{"formula": "potassium antimony hexafluoride", "sg": "F-43m", "xc": "PBE0", "net magnetic moment [μB per atom]": 0.00}
{"formula": "CuSrSi2O6", "sg": "I4/m", "xc": "r2SCAN", "formation energy [eV per atom]": -2.66}
{"formula": "ScTi2Cu2Si3", "sg": "Cmcm", "xc": "PBE", "formation energy [eV per atom]": -0.59}
{"formula": "RuMn2O6", "sg": "P42/mnm", "xc": "r2SCAN+U", "net magnetic moment [μB per atom]": 0.44}
{"formula": "Ti3Pt4Ge4", "sg": "P-43m", "xc": "r2SCAN", "density [g/cm³]": 9.73, "energy above competing phases [meV/atom]": 248, "cohesive energy [eV/atom]": 5.39, "states at Fermi level [per eV per atom]": 1.14}
{"formula": "Bi2Ni3S2", "sg": "R-3m", "xc": "r2SCAN", "density [g/cm³]": 7.31, "energy above competing phases [meV/atom]": 199, "cohesive energy [eV/atom]": 3.61, "states at Fermi level [per eV per atom]": 0.44, "observed": "Bi2Ni3S2 (parkerite, Pmc21): density = 8.4 g/cm³"}
{"formula": "CsRb2AuN6", "sg": "P4/nbm", "xc": "HSE06", "calculated least direct gap [eV]": 3.22}
{"formula": "Cr3F7", "sg": "C2/m", "xc": "r2SCAN+U", "density [g/cm³]": 3.70}